Calculated properties

In2O3(111) (bixbyite, clean surface), Si atom (in C3H9Si; bonded to 3 C, and to O of the surface) of reacted SiMe3Cl (split into C3H9Si (on O) and Cl (on In)), surface coverage 0.56 nm⁻² by PBEsol ΔSCF on r²SCAN+rVV10 geometries (remark: not checked against measurements; other products may be lower) => core-level Si 2p3/2 binding-energy shift (relative to Si bonded to 3 C and Cl in gaseous SiMe3Cl) -1.42 eV
the aqueous conversion of [YF3(H2O)4] (capped octahedral, singlet) to [YF3(H2O)5] (dodecahedral, singlet), balanced by liquid water by LC-ωPBE-D3(BJ)/SMD//B3LYP-D4 with no outer waters (remark: not checked against measurements) => standard Gibbs energy change at 25 °C 15.6 kJ/mol
β-Si3N4 in P6_3/m, No. 176, nitrogen–silicon divacancy, charge 0, spin 1/2, on the N site with 3 Si at a mean 1.73 Å, about Cs symmetry, nucleus: N with 2 Si at 1.71 Å, with the most spin by r²SCAN on HSE06 geometries (remark: in a test radical the isotropic part was over 25% off the all-electron value) => isotropic ¹⁴N hyperfine coupling a 57.3 MHz, axial ¹⁴N hyperfine coupling b (A∥ = a + 2b) 33.4 MHz
isolated system of one neutral phosphorus atom and one neutral molybdenum atom, lowest electronic state found, unrestricted calculation by scalar-relativistic r²SCAN => expectation value of S² (1.1 Å apart) 0.77, expectation value of S² (1.2 Å apart) 0.77, expectation value of S² (1.3 Å apart) 3.76, expectation value of S² (1.4 Å apart) 3.77, expectation value of S² (1.5 Å apart) 3.77, expectation value of S² (1.6 Å apart) 3.78
h-BN in P63/mmc, interstitial Mo by DD-RSH-CAM (remark: a lower state may be missing; this method missed its lab check on levels) => emission width at 300 K (hole capture at charge 0) 0.49 eV
fully oxygen-covered TiN(111), with the O adatoms extending the N sublattice and a third of them carrying H, N atom (in C2H8N, which has no bond to the surface; bonded to 2 H and 2 C; donating 2 H bonds to O) of reacted HNMe2 (turned into C2H8N (with H from the slab, with no bond to the surface)), surface coverage 1.08 nm⁻² by RPBE ΔSCF on r²SCAN+rVV10 geometries (remark: its lab check passed, but had no case like this; an idealized termination; other products may be lower; the hole is probably overscreened in this small cell; a charge-transfer final state, so the main line may lie higher) => core-level N 1s binding energy (from the Fermi level, calibrated to one measured line) 402.56 eV, core-level N 1s binding-energy shift (relative to the substrate's own line) 5.34 eV
C at the Σ9 (114)[1-10] symmetric tilt grain boundary in bcc Mo, one solute atom per 0.84 nm² by r2SCAN (remark: only its sign was checked against measurements) => Rice-Wang change in the work of separation per solute atom (negative if embrittling) (solute at its most stable site on either fracture surface) 0.34 eV, change in the work of separation per area (solute at its most stable site on either fracture surface) 0.06 J/m²
clean W(110) surface, trichloro(cyclopentadienyl)hafnium adsorbed on a full inhibitor layer of bis(dimethylamino)dimethylsilane (bound by SiMe2(NMe2)2 → SiC4H12N* + C2H6N*; 1.3 per nm²), 1.48 nm² of surface per supercell by transition-state theory on r²SCAN+rVV10 (remark: not checked against measurements; with estimated vibrations) => log10 of the rate constant of molecular desorption in s⁻¹ (150 °C) 12.3
O-precovered Ru(0001) (0.25 ML, hcp sites, 2×2), C atom (bonded to 3 H and O; one of 4 alike) of intact adsorbed Hf(OMe)4, surface coverage 0.99 nm⁻² by PBEsol ΔSCF on r²SCAN+rVV10 geometries (remark: not checked against measurements) => core-level C 1s binding-energy shift (relative to C bonded to 3 H and O in gaseous Hf(OMe)4, after adding the adsorbate-free surface's work function) -0.89 eV
the gas-phase dissociative ionization e⁻ + SiH2Br2 → SiHBr2⁺ + H + 2 e⁻ by CCSD(T)//ωB97X-D3(BJ) (remark: not checked against measurements) => thermochemical threshold energy at 0 K 11.43 eV
GaN in P6_3mc, No. 186, intrinsic I_1 fault on the (0001) plane, 3% out-of-plane tensile strain, with work against the resulting constant stress counted in the energy, periodic array with 51 Å spacing by HSE06 on r²SCAN geometries (remark: not checked against measurements) => calculated band gap narrowing 0.018 eV, valence band edge relative to the perfect crystal's 0.008 eV, conduction band edge relative to the perfect crystal's -0.011 eV, calculated band gap without the fault 2.864 eV
an isolated pair of neutral S and Ca atoms, lowest electronic state found, relative to the separate atoms by scalar-relativistic CCSD(T) (remark: not checked against measurements) => interaction energy (0.45 Å apart) 997.0 eV, interaction energy (0.5 Å apart) 750.0 eV, interaction energy (0.6 Å apart) 458.0 eV, interaction energy (0.7 Å apart) 301.4 eV, interaction energy (0.8 Å apart) 199.8 eV, interaction energy (0.9 Å apart) 128.5 eV
ligand-exchange pathway from RhCl3 + Zn(C2H5)2 to Rh(C2H5)Cl2 + Zn(C2H5)Cl in the gas phase by ωB97M-V//ωB97X-D3(BJ) (remark: not checked against measurements; a ground state's spin is unsure) => activation enthalpy at 298 K (from separated reactants, singlet path) -34.3 kJ/mol
4H-SiC in P6_3mc, No. 186, oxygen incorporated on the carbon sublattice, 4H polytype, charge +1, spin 1/2, on the hexagonal site of C, about Cs symmetry, nucleus: O with 3 Si at 1.83 to 1.85 Å, part of the defect, 2.6 Å from the atom with the most spin by DD-PBE0 on HSE06 geometries => isotropic ¹⁷O hyperfine coupling a -199 MHz, axial ¹⁷O hyperfine coupling b (A∥ = a + 2b) -7.97 MHz, quadrupole coupling eQVzz/h of ¹⁷O 5.93 MHz, net spin on the atom (in its Voronoi cell) 0.104 electrons
amorphous In-Ga-Zn oxide (In:Ga:Zn = 1:1:2), Zn atom (bonded to 4 O; 2.56 Å from the defect) at an O vacancy holding two H (charge +2; as one H on metal and a hydroxyl; the missing O was bonded to 1 In, 1 Ga and 2 Zn; nearest metals In at 2.0 Å, Zn at 2.2 Å, Zn at 2.4 Å, Ga at 2.6 Å and Zn at 3.5 Å) by r2SCAN (remark: such values missed their lab check; a learned potential made the glass; includes a lasting rearrangement of the glass) => quadrupole coupling C_Q of ⁶⁷Zn -19.5 MHz, field-gradient asymmetry η 0.64
P substituting for Si at the Σ11 (113)[1-10] symmetric tilt grain boundary in fluorite CoSi2, 2.13 solute atoms per nm² by r²SCAN + Landauer transport (remark: this method missed its lab check on pure metals' clean boundaries; may not be converged) => specific resistance added to the clean boundary's 0.38 fΩ m², specific resistance 2.37 fΩ m², mean electron reflection probability 65.5 %, Landauer conductance per area 0.2767 ×10¹⁵ S/m²
decomposition of surface-bound RuH(PF3)3 to Ru(PF3)3* and H* on Ru/Si-terminated CsCl-type RuSi (110) by rev-vdW-DF2 (remark: this method missed its lab check) => activation barrier from the adsorbed reactant 1.06 eV
first transition state in the aqueous cleavage of the Si-N bond of Si(NH2)(OH)2-NHSiH3 (a cluster model of silicon nitride) by F⁻, 3 further explicit waters, etchant at 1 mol/L, associative path; at this point: Si-F forms by B3LYP-D4/C-PCM => Si-N distance (bond to the leaving group) 1.721 Å, magnitude of the imaginary frequency 120 cm-1, Si-F distance (forming bond) 2.358 Å, angle between the forming bond and the bond to the leaving group 78 degrees
iPrOH adsorbed on bare cubic TaN(100), distorted, adsorbed without dissociation, 0.65/nm² by rev-vdW-DF2 (remark: the thin slab distorts; the surface is metastable, as it has a lower form) => shortest bond from adsorbate O to surface Ta 2.23 Å
amorphous In-Ga-Zn oxide (In:Ga:Zn = 4:1:1), O atom (bonded to 3 In and 1 Ga; 3.51 Å from the defect) at interstitial H (charge +1; as a hydroxyl; nearest metals In at 2.6 Å, Zn at 2.6 Å, In at 2.7 Å, In at 2.8 Å and Ga at 3.2 Å) by HSE06 on r²SCAN geometries (remark: such values missed their lab check; a learned potential made the glass) => quadrupole coupling C_Q of ¹⁷O -2.96 MHz
V_O+H complex in a-InGaO with In:Ga = 3:1, site-averaged, E_F at the CBM, relative to ½O2 and ½H2 by HSE06 (relaxed in HSE06) (remark: a learned potential made the glass; not checked against measurements) => formation energy (charge +1) 2.94 eV
2H-MoS2 in P6_3/mmc, No. 194, cerium incorporated on the molybdenum sublattice by DD-RSH-CAM (remark: less sure for a partly filled d or f shell; not checked against measurements) => transition level above valence band (-1/-2) 0.70 eV, transition level below conduction band (-1/-2) 0.76 eV
a shorted capacitor of wurtzite ZnO (0001) between Ir(111) electrodes, 8 cation planes thick, fcc Ir strained to fit the film, abrupt single-domain model by RPBE on r²SCAN+rVV10 geometries (remark: not checked against measurements; carriers spilled into the film in r2SCAN+rVV10, so barriers and fields reflect a pinned band edge, not the interface) => out-of-plane electric field in the film (negative if it opposes the polarization) 4.7 MV/cm
a-InGaZnO (In:Ga:Zn = 10:1:1), O atom (bonded to 4 In at 2.12 to 2.52 Å), melt-quench model no. 4, without defects by LAK on r²SCAN geometries (remark: such values missed their lab check; a learned potential made the glass) => quadrupole coupling C_Q of ¹⁷O 1.10 MHz
Si, substitutional nickel, charge -1, spin 1/2, about Cs symmetry, nucleus: Ni with 4 Si at 2.23 to 2.27 Å, part of the defect and with the most spin by HSE06 (remark: transition-metal guests' couplings missed their lab check; not the lowest state that a search found; the ground state is unsure; much of the isotropic part may be the PAW potential's error; the orbital term is left out, and may be large) => isotropic ⁶¹Ni hyperfine coupling a 24.1 MHz
CH3-functionalized a-SiO2 with 4.1 Si-CH3 sites per nm², surface Si atom (bonded to 4 O, and to O of the adsorbate; 3.2 Å below the adsorbate-free surface's top heavy atom) beside intact adsorbed AlMe2(OiPr), surface coverage 0.69 nm⁻² by r²SCAN ΔSCF on r²SCAN+rVV10 geometries (remark: its lab check passed, but had no case like this; one small patch, and a learned potential made the glass) => core-level Si 2p3/2 binding energy (from the vacuum level of the adsorbate-free surface, calibrated to one measured line) 108.40 eV, core-level Si 2p3/2 binding-energy shift (relative to the substrate's own line) 0.31 eV, initial-state part of the Si 2p3/2 shift (relative to the substrate's own line) 0.54 eV, final-state (screening) part of the Si 2p3/2 shift (relative to the substrate's own line) -0.23 eV
freestanding (001)-oriented brookite (Pbca) TiO2 film 6 cation layers thick, orientation given for a 9.2 × 5.4 × 5.1 Å bulk cell, top and bottom each with 1 × (O exchanged for 2 F) per 50 Å² by r²SCAN+rVV10 (remark: not checked against measurements; these methods wrongly put other TiO2 phases below rutile) => energy relative to the bulk rutile (P42/mnm) phase and free HF and H2O at 0 K 163.6 meV per cation, energy of the crystal that it was cut from relative to the bulk rutile (P42/mnm) phase -15.8 meV per cation
Ge, substitutional carbon paired with substitutional nitrogen, at the measured lattice, charge -1, atom: N with 3 Ge at 1.94 Å, part of the defect by PBEsol ΔSCF on r²SCAN geometries (remark: such values missed their lab check; one k-point can split like atoms by about 0.3 eV; less sure, as charge may have moved towards the hole) => core-level N 1s binding-energy shift (relative to N on Ge's site at charge -1) 0.21 eV
F⁻-induced Si–N scission of Si(OSiH3)(NH2)2-NHSiH3 (SiON cluster model) in water, microsolvated by 3 extra waters, 1 mol/L etchant, associative route by LC-ωPBE-D3(BJ)/SMD//B3LYP-D4 (remark: this method missed its lab check; the change with temperature is unreliable; ωB97M-V's Si-N barriers are far below those from measured etch rates) => log10 of the Eyring rate per bond in s⁻¹ (80 °C, 1 mol/L of etchant) -1.5
rutile-type TiO2 with 2 substitutional Al on the Ti sublattice and 1 vacancy on the O sublattice per 16-formula-unit cell, lowest-energy configuration found, (100) film under -1% biaxial strain, space group Cm by HSE06 on r²SCAN+rVV10 geometries (remark: not checked against measurements; the rutile cell can't hold a distortion that may lower it) => calculated band gap 3.53 eV
organosilicate glass (SiCOH) with 25% of its bridges as Si-CH2-Si (Si32C16O48H32 model), reaction Si-O + HBr → Si-Br + H-O of one molecule with one Si-O bond, one typical bond, r = 1.6 Å, θ(Si–O–Si) = 158°, nearest neighbors of attacked Si: 4 O, of leaving O: 2 Si by PBE0-D3(BJ) on r²SCAN+rVV10 geometries (remark: the glass is a bond-switching model) => calculated gap of the cell at Γ (before the molecule comes) 7.13 eV, calculated gap of the cell at Γ (with the molecule beside it, before it reacts) 7.13 eV
removal of C2H4 from gaseous Ni(C2H4)(CO) to leave Ni(CO) by ωB97M-V//ωB97X-D3(BJ) (remark: not checked against measurements) => bond dissociation energy at 0 K 1.57 eV